- Pd6LuNaO8 (space group Pm-3, No. 200), neutral O vacancy, 32-atom supercell, referenced to the pure elements: r2SCAN defect formation energy 3.17 eV
- Ge2SSe (space group P3m1, No. 156): PBEsol cell length a 3.840 Å, lattice parameter c 19.35 Å
- Bi2O2BrI (space group P4mm), sheet, 1 layer: LDA (remark: doubtful) ionization potential 6.45 eV
- HgCu2SiS3Se (010) (space group Cm, No. 8), 15.5 Å thick: HSE06 ionization potential 6.30 eV
- WV2TiSi2 (space group Pm, No. 6): BEEF-vdW electronic density of states near the Fermi level (within about 0.4 eV) 0.745 states/eV per atom
- AgCuC8N6 (space group Cm, No. 8): r2SCAN+D3(BJ) (remark: doubtful: it relaxed to a cell whose proportions differ from the given one's by over 8%) electron effective mass m* 3.97 m_e
- RbSnCl3 (space group P21/m), (100) surface, 22.0 Å film: HSE06 conduction band minimum below the vacuum level 2.30 eV
- SnS (space group P21/m, No. 11), P-on-S substitution, 1/16 substitution: LDA (remark: doubtful: it includes the strain energy of another functional's geometry) substitutional energy 1.87 eV
- CrCoS2Br2 (space group P21/m, No. 11): r2SCAN+rVV10 mean interlayer d-spacing 7.925 Å
- Ga2CuLiSe4 (space group I-42m, No. 121): PBEsol+D3 stiffness matrix element C33 76.09 GPa, stiffness matrix element C44 27.35 GPa, maximum zone-centre vibrational frequency of the computational cell 413.5 cm⁻¹, Poisson's ratio (Hill) 0.330, aggregate compressional wave velocity VP 4.114 km/s, speed of sound (shear waves, polycrystal) 2.071 km/s
- Pb6S5Te (010) (space group C2/m, No. 12), 12.8 Å thick: PBEsol surface energy σ 0.39 J m-2
- CaBaGe (100) (space group Pnma, No. 62), 17.0 Å thick: r2SCAN+SOC ionization potential 3.67 eV
- GaZnMg6 (space group C2/m, No. 12), neutral Mg vacancy (next to 1 Ga, 10 Mg and 1 Zn), 32-site supercell: HSE06 electronic density of states near the Fermi level (within about 0.4 eV) 0.351 states/eV per atom
- MgHgS2 (space group I-42d), Br substituting for S, 1 in 16: AM05 computed largest energy gap near the Fermi level 1.433 eV, computed E_LUMO − E_HOMO 0.000 eV
- Cs2VCl4Br2 (space group I4/mmm): PBEsol (remark: without LO-TO splitting) highest-frequency Γ mode without LO–TO splitting 323 cm⁻¹
- PdCs2H4 (space group P42/mnm, No. 136), neutral Pd vacancy, 28-atom supercell, referenced to the pure elements: HSE06 defect formation energy 2.49 eV